Computed values

When a Cl$_{O}$ center (next to 2 Zr) in Ba$_2$ZrTiO$_6$ in P4mm (1 out of 24) is calculated with DFT (r2SCAN) (remark: doubtful: it includes the strain energy of another functional's geometry), the substitution energy is 4.97 eV.